Simulation summary

* Re<sub>2</sub>Rh<sub>2</sub>Ir (Cmcm): r²SCAN magnetic moment 0.0 μ_B/atom
* K<sub>2</sub>CoO<sub>3</sub> (P-1): r²SCAN+U average volume per atom 17 Å^3/atom
* GdCuZn (Imm2): GGA-PBE magnetic moment 0.0 μ_B/atom
* Li<sub>2</sub>LuYO<sub>4</sub> (P2<sub>1</sub>/m): PBEsol, at 300 K with vibrations atomic volume at 300 K with phonon contributions (PBEsol) 12.04 Å^3/atom
* LaFe<sub>4</sub>B<sub>4</sub> (P4<sub>2</sub>/n): r²SCAN formation energy -0.2 eV atom⁻¹
* AgAs (P2<sub>1</sub>2<sub>1</sub>2<sub>1</sub>): r²SCAN+rVV10 formation energy 0.1 eV atom⁻¹
* Mg<sub>5</sub>PbBi<sub>2</sub> (R3m): r²SCAN average volume per atom 28 Å^3/atom
* YBiTe<sub>3</sub> (R-3m): r²SCAN+rVV10 magnetic moment 0.0 μ_B/atom
* SrInTa<sub>2</sub>O<sub>6</sub> (Fm-3m): r²SCAN magnetic moment 0.0 μ_B/atom
* cubic CsLiMoO<sub>4</sub>: r²SCAN+rVV10 crystal density 3.24 g/cm³, E<sub>coh</sub> 5.08 eV atom⁻¹
* CsRb2K2Br5 (C2/m): r²SCAN formation energy -1.9 eV atom⁻¹
* Hf<sub>6</sub>Zr<sub>2</sub>B<sub>3</sub>Te<sub>6</sub> (R-3m): r²SCAN+rVV10 formation energy -0.9 eV atom⁻¹
* Cs<sub>2</sub>KOsO<sub>6</sub> (P1): r²SCAN formation energy -1.4 eV atom⁻¹
* La<sub>2</sub>IrAuBi<sub>2</sub> (P-4m2): r²SCAN average volume per atom 28 Å^3/atom
* CsFeO2 (Pnma): GGA-PBE crystal density 4.84 g/cm³, energy relative to competing phases -142 meV/atom, E<sub>coh</sub> 4.47 eV atom⁻¹
* LiCa3Mg (R3m): r²SCAN+rVV10 formation energy 0.0 eV atom⁻¹
* CuAu<sub>2</sub>RhO<sub>4</sub> (P2/m): r²SCAN crystal density 10.52 g/cm³, energy relative to competing phases 39 meV/atom, DOS at the Fermi level 0.74 per eV per atom
* LaWN3 (R3m): r²SCAN average volume per atom 13 Å^3/atom
* NbVSi (Pnma): r²SCAN K<sub>0</sub> 207 GPa
* CeIr2B (P6222): GGA-PBE shear modulus μ 35 GPa, E 98 GPa
* BaSrAuBi (F-43m): r²SCAN+rVV10 magnetic moment 0.0 μ_B/atom
* LiEuO2 (Pnma): r²SCAN crystal density 6.04 g/cm³, energy relative to competing phases 15 meV/atom, E<sub>coh</sub> 5.05 eV atom⁻¹
* YNiGe<sub>3</sub> (Cmmm): the RPA on formation and cohesion (on PBEsol's orbitals) ΔE<sub>f</sub>^RPA -0.61 eV atom⁻¹
* Zr(IO3)4 (P4/n): r²SCAN+rVV10 magnetic moment 0.0 μ_B/atom